DFT results

crystal; case; functional; remark; result
N_O defect in amorphous InGaZnO4 with a low mass density of 5.24 g cm⁻³; threefold O site in the pristine host, with Ga at 1.87 Å and In at 2.11 and 2.15 Å; HSE06; "a learned potential made the glass; not checked against measurements, and a related check on crystals missed; one site in one model"; "reaction energy for filling the oxygen vacancy with ½N2 (charge state 0 → -1, Fermi level at the CBM, negative if favorable) -0.01 eV; reaction energy for filling the oxygen vacancy with ½N2 (charge state +2 → -1, Fermi level at the CBM, negative if favorable) -0.68 eV"
F on O's site in amorphous In-Zn oxide (In:Zn = 1:3); at an O site originally bonded to Zn at 1.93 Å, Zn at 2.02 Å, Zn at 2.03 Å, In at 2.11 Å; HSE06; "a learned potential made the glass; not checked against measurements; one site in one model"; "reaction energy for filling the oxygen vacancy with ½F2 (charge state 0 → +1, Fermi level at the CBM, negative if favorable) -4.03 eV; reaction energy for filling the oxygen vacancy with ½F2 (charge state +2 → +1, Fermi level at the CBM, negative if favorable) -4.31 eV"
N on O's site in amorphous In-Ga-Zn oxide (In:Ga:Zn = 4:1:1); at an O site originally bonded to In at 2.05 Å, In at 2.18 Å, In at 2.26 Å, In at 2.46 Å; HSE06 (relaxed in HSE06); "a learned potential made the glass; not checked against measurements, and a related check on crystals missed; one site in one model"; "reaction energy for filling the oxygen vacancy with ½N2 (charge state 0 → -1, Fermi level at the CBM, negative if favorable) 1.20 eV; reaction energy for filling the oxygen vacancy with ½N2 (charge state +2 → -1, Fermi level at the CBM, negative if favorable) 2.08 eV"
a-InGaZnO (In:Ga:Zn = 2:3:1) with one O atom replaced by N; threefold O site in the pristine host, with Ga at 1.83 Å and In at 2.01 and 2.33 Å; DD-PBE0; "a learned potential made the glass; not checked against measurements, and a related check on crystals missed; one site in one model"; "reaction energy for filling the oxygen vacancy with ½N2 (charge state 0 → -1, Fermi level at the CBM, negative if favorable) 0.42 eV; reaction energy for filling the oxygen vacancy with ½N2 (charge state +2 → -1, Fermi level at the CBM, negative if favorable) -2.32 eV"
a-InGaZnO (In:Ga:Zn = 1:3:2) with one O atom replaced by N; O site, originally CN = 3 with r(O–Ga) = 1.82, 1.88 Å and r(O–Zn) = 1.94 Å; r2SCAN; "a learned potential made the glass; not checked against measurements, and a related check on crystals missed; one site in one model"; "reaction energy for filling the oxygen vacancy with ½N2 (charge state 0 → -1, Fermi level at the CBM, negative if favorable) 0.00 eV; reaction energy for filling the oxygen vacancy with ½N2 (charge state +2 → -1, Fermi level at the CBM, negative if favorable) -0.66 eV"
Cl on O's site in amorphous In-Ga-Zn oxide (In:Ga:Zn = 10:1:1); at an O site originally bonded to Ga at 1.84 Å, In at 2.04 Å, In at 2.14 Å; HISS; "a learned potential made the glass; not checked against measurements; one site in one model; includes a lasting rearrangement of the glass"; "reaction energy for filling the oxygen vacancy with ½Cl2 (charge state 0 → +1, Fermi level at the CBM, negative if favorable) -1.44 eV; reaction energy for filling the oxygen vacancy with ½Cl2 (charge state +2 → +1, Fermi level at the CBM, negative if favorable) -2.02 eV"
Cl on O's site in amorphous In-Ga oxide (In:Ga = 3:1); mean over sites; r2SCAN; "a learned potential made the glass; not checked against measurements; the sites that gave a value needn't be typical"; reaction energy for filling the oxygen vacancy with ½Cl2 (charge state 0 → +1, Fermi level at the CBM, negative if favorable) -1.99 eV
a-InGaZnO (In:Ga:Zn = 1:1:4) with one O atom replaced by Cl; threefold O site in the pristine host, with Ga at 1.82 Å and Zn at 1.90 and 1.94 Å; DD-PBE0; "a learned potential made the glass; not checked against measurements; one site in one model"; "reaction energy for filling the oxygen vacancy with ½Cl2 (charge state 0 → +1, Fermi level at the CBM, negative if favorable) -1.65 eV; reaction energy for filling the oxygen vacancy with ½Cl2 (charge state +2 → +1, Fermi level at the CBM, negative if favorable) -3.02 eV"
a-InGaZnO (In:Ga:Zn = 1:2:1) with one O atom replaced by F; O site, originally CN = 3 with r(O–Ga) = 1.84, 1.87 Å and r(O–Zn) = 2.33 Å; DD-PBE0; "a learned potential made the glass; not checked against measurements; one site in one model"; "reaction energy for filling the oxygen vacancy with ½F2 (charge state 0 → +1, Fermi level at the CBM, negative if favorable) -4.14 eV; reaction energy for filling the oxygen vacancy with ½F2 (charge state +2 → +1, Fermi level at the CBM, negative if favorable) -5.16 eV"
a-InGaZnO (In:Ga:Zn = 3:1:1) with one O atom replaced by Cl; where the host O atom was bonded to Zn at 1.96, 2.06 and 2.14 Å and to In at 2.08 Å; HISS; "a learned potential made the glass; not checked against measurements; one site in one model"; "reaction energy for filling the oxygen vacancy with ½Cl2 (charge state 0 → +1, Fermi level at the CBM, negative if favorable) -2.13 eV; reaction energy for filling the oxygen vacancy with ½Cl2 (charge state +2 → +1, Fermi level at the CBM, negative if favorable) -2.50 eV"
a-InGaZnO (In:Ga:Zn = 3:2:1) with one O atom replaced by F; avg. over sites; DD-PBE0; "a learned potential made the glass; not checked against measurements"; "reaction energy for filling the oxygen vacancy with ½F2 (charge state 0 → +1, Fermi level at the CBM, negative if favorable) -4.24 eV; reaction energy for filling the oxygen vacancy with ½F2 (charge state +2 → +1, Fermi level at the CBM, negative if favorable) -4.81 eV"
amorphous indium gallium oxide (1:1 In:Ga) with one O replaced by N; where the host O atom was bonded to Ga at 1.89, 1.92 and 2.20 Å and to In at 2.16 Å; HSE06 (relaxed in HSE06); "a learned potential made the glass; not checked against measurements, and a related check on crystals missed; one site in one model"; "reaction energy for filling the oxygen vacancy with ½N2 (charge state 0 → -1, Fermi level at the CBM, negative if favorable) 0.48 eV; reaction energy for filling the oxygen vacancy with ½N2 (charge state +2 → -1, Fermi level at the CBM, negative if favorable) 0.63 eV"
N on O's site in amorphous Ga-Zn oxide (Ga:Zn = 1:5); at an O site originally bonded to Ga at 1.82 Å, Zn at 1.96 Å, Zn at 2.02 Å, Zn at 2.38 Å; r2SCAN; "a learned potential made the glass; not checked against measurements, and a related check on crystals missed; one site in one model"; "reaction energy for filling the oxygen vacancy with ½N2 (charge state 0 → -1, Fermi level at the CBM, negative if favorable) 0.18 eV; reaction energy for filling the oxygen vacancy with ½N2 (charge state +2 → -1, Fermi level at the CBM, negative if favorable) -0.81 eV"
N on O's site in amorphous In-Ga-Zn oxide (In:Ga:Zn = 3:1:2); at an O site originally bonded to In at 2.03 Å, In at 2.05 Å, In at 2.08 Å; HSE06 (relaxed in HSE06); "a learned potential made the glass; not checked against measurements, and a related check on crystals missed; one site in one model"; "reaction energy for filling the oxygen vacancy with ½N2 (charge state 0 → -1, Fermi level at the CBM, negative if favorable) 1.09 eV; reaction energy for filling the oxygen vacancy with ½N2 (charge state +2 → -1, Fermi level at the CBM, negative if favorable) 0.04 eV"
F on O's site in amorphous In-Ga-Zn oxide (In:Ga:Zn = 1:1:2); at an O site originally bonded to Zn at 1.97 Å, Zn at 2.07 Å, In at 2.13 Å, In at 2.29 Å; r2SCAN; "a learned potential made the glass; not checked against measurements; one site in one model"; "reaction energy for filling the oxygen vacancy with ½F2 (charge state 0 → +1, Fermi level at the CBM, negative if favorable) -4.79 eV; reaction energy for filling the oxygen vacancy with ½F2 (charge state +2 → +1, Fermi level at the CBM, negative if favorable) -5.18 eV"
fluorine-on-oxygen substitutional defect in In2O3 (amorphous); O site, originally CN = 4 with r(O–In) = 2.09, 2.14, 2.21, 2.27 Å; DD-PBE0; "a learned potential made the glass; not checked against measurements; one site in one model"; "reaction energy for filling the oxygen vacancy with ½F2 (charge state 0 → +1, Fermi level at the CBM, negative if favorable) -4.51 eV; reaction energy for filling the oxygen vacancy with ½F2 (charge state +2 → +1, Fermi level at the CBM, negative if favorable) -4.46 eV"
a-InGaZnO (In:Ga:Zn = 2:1:1) with one O atom replaced by N; in place of an O atom that had three In nearest neighbors at 2.02, 2.06 and 2.12 Å; DD-PBE0; "a learned potential made the glass; not checked against measurements, and a related check on crystals missed; one site in one model"; "reaction energy for filling the oxygen vacancy with ½N2 (charge state 0 → -1, Fermi level at the CBM, negative if favorable) 1.30 eV; reaction energy for filling the oxygen vacancy with ½N2 (charge state +2 → -1, Fermi level at the CBM, negative if favorable) 0.08 eV"
a-InGaZnO (In:Ga:Zn = 5:1:3) with one O atom replaced by F; threefold O site in the pristine host, with Ga at 1.85 Å and Zn at 1.94 and 1.95 Å; HSE06; "a learned potential made the glass; not checked against measurements; one site in one model"; "reaction energy for filling the oxygen vacancy with ½F2 (charge state 0 → +1, Fermi level at the CBM, negative if favorable) -4.52 eV; reaction energy for filling the oxygen vacancy with ½F2 (charge state +2 → +1, Fermi level at the CBM, negative if favorable) -4.27 eV"
a-InGaZnO (In:Ga:Zn = 2:1:2) with one O atom replaced by F; at an O site with original Zn–O bonds of 1.93 and 1.93 Å and In–O bonds of 2.16 and 2.22 Å; HSE06; "a learned potential made the glass; not checked against measurements; one site in one model"; "reaction energy for filling the oxygen vacancy with ½F2 (charge state 0 → +1, Fermi level at the CBM, negative if favorable) -4.56 eV; reaction energy for filling the oxygen vacancy with ½F2 (charge state +2 → +1, Fermi level at the CBM, negative if favorable) -4.79 eV"
a-InGaZnO (In:Ga:Zn = 1:3:6) with one O atom replaced by F; O site, originally CN = 3 with r(O–Ga) = 1.82, 1.90 Å and r(O–Zn) = 2.02 Å; r2SCAN; "a learned potential made the glass; not checked against measurements; one site in one model"; "reaction energy for filling the oxygen vacancy with ½F2 (charge state 0 → +1, Fermi level at the CBM, negative if favorable) -4.53 eV; reaction energy for filling the oxygen vacancy with ½F2 (charge state +2 → +1, Fermi level at the CBM, negative if favorable) -4.69 eV"
amorphous indium zinc oxide (2:1 In:Zn) with one O replaced by Cl; at an O site with original Zn–O bonds of 1.96 and 2.04 Å and In–O bonds of 2.13 and 2.20 Å; HSE06 (relaxed in HSE06); "a learned potential made the glass; not checked against measurements; one site in one model"; reaction energy for filling the oxygen vacancy with ½Cl2 (charge state 0 → +1, Fermi level at the CBM, negative if favorable) -1.80 eV
a-InGaZnO (In:Ga:Zn = 4:2:3) with one O atom replaced by F; O site with bonds of 1.82 Å to Ga, 1.97 and 2.02 Å to Zn and 2.26 Å to In before substitution; HSE06 (relaxed in HSE06); "a learned potential made the glass; not checked against measurements; one site in one model"; "reaction energy for filling the oxygen vacancy with ½F2 (charge state 0 → +1, Fermi level at the CBM, negative if favorable) -4.39 eV; reaction energy for filling the oxygen vacancy with ½F2 (charge state +2 → +1, Fermi level at the CBM, negative if favorable) -4.05 eV"
amorphous gallium zinc oxide (1:1 Ga:Zn) with one O replaced by F; in place of an O atom that had three Ga nearest neighbors at 1.88, 1.88 and 1.97 Å; HISS; "a learned potential made the glass; not checked against measurements; one site in one model"; "reaction energy for filling the oxygen vacancy with ½F2 (charge state 0 → +1, Fermi level at the CBM, negative if favorable) -3.80 eV; reaction energy for filling the oxygen vacancy with ½F2 (charge state +2 → +1, Fermi level at the CBM, negative if favorable) -5.28 eV"
amorphous indium zinc oxide (1:2 In:Zn) with one O replaced by N; O site, originally CN = 4 with r(O–In) = 2.11, 2.13, 2.26, 2.32 Å; HISS; "a learned potential made the glass; not checked against measurements, and a related check on crystals missed; one site in one model"; "reaction energy for filling the oxygen vacancy with ½N2 (charge state 0 → -1, Fermi level at the CBM, negative if favorable) 0.11 eV; reaction energy for filling the oxygen vacancy with ½N2 (charge state +2 → -1, Fermi level at the CBM, negative if favorable) -0.91 eV"